First-principles data

Calculations on CH3CH2OH* → CH3CH2O* + H* on Cp-precovered Rh(111) (1.9 Cp/nm²) (1.57 nm² cell) with optB88-vdW//rev-vdW-DF2 (remark: not checked against measurements) yield a reaction energy at infinite separation of the adsorbed species of -0.13 eV.

With RPBE//rev-vdW-DF2, we obtain for the cleavage of adsorbed IrO(chd) into surface-bound IrO and chd fragments on Ir(100) (chd: 1,3-cyclohexadiene) (remark: this method puts whole depositions too far uphill) a reaction energy at infinite separation of the adsorbed species of -1.31 eV.